formula, symmetry, system, functional, net spin magnetic moment per cell [Bohr magnetons], maximum local spin moment [Bohr magnetons]
Mg3Ga2Si3N8, "P-4, tetragonal", "neutral Ga-site vacancy (site 1 of 2), 32-site supercell", optPBE-vdW, 3, 0.440